DFT results

- GeCrTe3, sheet, +2.4% biaxial strain in its plane: LDA me* 0.69 m_0